aqueous oxidation of the Si-H bond of Si-H on the dimer of a nine-atom cage cut from Si(100) and capped with H (a cluster model of silicon) by H2O2 with HCl, 3 extra explicit H2O, preassociated etchant at 1 mol/L, concerted oxidation; B3LYP-D4/C-PCM (remark: this method missed its lab check); increase in Gibbs energy at 25 °C across the pair of points setting the barrier in ωB97M-V: 110.1 kJ mol⁻¹
reaction of ZrF3–OZr(OH)3 (model compound for ZrO2) with HF and the H3O⁺ ion that cleaves the Zr–O linkage in water, 3 more waters included explicitly, 1 mol dm⁻³ etchant with its components already associated, metal first takes up the new ligand; B3LYP-D4/C-PCM (remark: this method missed its lab check; the metal has fewer neighbors than in many solids, so may react far more easily than its film; the metal may hold too few waters; ωB97M-V's barriers on metals are below measured ones; forms with a further bridge, which can be much lower, were left out); increase in Gibbs energy at 25 °C across the pair of points setting the barrier in ωB97M-V: 48.9 kJ mol⁻¹